Simulation summary

tetragonal ZnNi$_2$O$_4$ (I4$_1$/amd, no. 141) was studied in r²SCAN+U, where its calculated density equals 5.93 g/cc and its E$_{hull}$ (compound itself excluded from the hull) equals -26 meV atom⁻¹. Within r²SCAN+rVV10, orthorhombic AgMgN (Fddd, no. 70) is found to have a calculated density of 6.15 g/cc, an E$_{hull}$ (compound itself excluded from the hull) of 300 meV atom⁻¹ and an atomization energy per atom of 3.50 eV per atom. tetragonal ordered Sr$_{0.5}$Ca$_{0.5}$F$_2$ (I4$_1$/amd, no. 141) was studied in DFT-PBE, where its calculated density equals 3.68 g/cc, its E$_{hull}$ (compound itself excluded from the hull) equals 13 meV atom⁻¹ and its atomization energy per atom equals 5.27 eV per atom. Within r²SCAN+rVV10, monoclinic Rb$_3$(OH)$_3$·2H$_2$O (Pm, no. 6) is found to have a calculated density of 3.13 g/cc and an E$_{hull}$ (compound itself excluded from the hull) of 11 meV atom⁻¹. Within DFT-PBE, tetragonal AgMnTe$_2$ (I-42d, no. 122) is found to have a calculated density of 5.63 g/cc, an E$_{hull}$ (compound itself excluded from the hull) of 88 meV atom⁻¹, an atomization energy per atom of 2.88 eV per atom and a N(E$_F$) of 0.43 per eV per atom. Within DFT (r2SCAN), florenskyite (TiFeP) is found to have a calculated density of 5.93 g/cc, an E$_{hull}$ (compound itself excluded from the hull) of -80 meV atom⁻¹, an atomization energy per atom of 5.23 eV per atom and a N(E$_F$) of 0.58 per eV per atom. tetragonal CsLaTe$_4$ (P4/nbm, no. 125) was studied in DFT-PBE, where its calculated density equals 5.36 g/cc, its E$_{hull}$ (compound itself excluded from the hull) equals -1 meV atom⁻¹ and its atomization energy per atom equals 3.47 eV per atom. Within DFT (r2SCAN), MgCu4Si (F-43m) is found to have a calculated density of 6.50 g/cc, an atomization energy per atom of 3.67 eV per atom and a N(E$_F$) of 0.15 per eV per atom. hexagonal CsLuSe$_2$ (P-6m2, no. 187) was studied in r²SCAN+rVV10, where its calculated density equals 6.35 g/cc, its E$_{hull}$ (compound itself excluded from the hull) equals 33 meV atom⁻¹ and its atomization energy per atom equals 4.63 eV per atom. BaRhPt3Au (P-6m2) was studied in DFT (r2SCAN), where its calculated density equals 14.50 g/cc, its atomization energy per atom equals 5.11 eV per atom and its N(E$_F$) equals 0.61 per eV per atom. orthorhombic Li$_2$MnCl$_4$ (Cmmm, no. 65) was studied in r²SCAN+rVV10, where its calculated density equals 2.60 g/cc and its atomization energy per atom equals 3.64 eV per atom. orthorhombic NaBiCu$_2$O$_4$ (Imm2, no. 44) was studied in DFT (r2SCAN), where its calculated density equals 6.97 g/cc and its atomization energy per atom equals 3.86 eV per atom. Within r²SCAN+rVV10, rhombohedral TlSnF$_3$ (R-3, no. 148) is found to have a calculated density of 6.44 g/cc, an E$_{hull}$ (compound itself excluded from the hull) of 19 meV atom⁻¹ and an atomization energy per atom of 3.93 eV per atom. Within rev-vdW-DF2, rhombohedral cesium tribromogermanate is found to have a calculated density of 4.24 g/cc and an E$_{hull}$ (compound itself excluded from the hull) of -18 meV atom⁻¹. Within DFT (r2SCAN), cubic Li$_2$PtSb (F-43m, no. 216) is found to have a calculated density of 8.75 g/cc, an E$_{hull}$ (compound itself excluded from the hull) of -74 meV atom⁻¹, an atomization energy per atom of 3.58 eV per atom and a N(E$_F$) of 0.30 per eV per atom. orthorhombic Cs$_4$Cr$_6$S$_7$ (Amm2, no. 38) was studied in r²SCAN+rVV10, where its calculated density equals 3.94 g/cc, its E$_{hull}$ (compound itself excluded from the hull) equals 32 meV atom⁻¹ and its atomization energy per atom equals 3.80 eV per atom.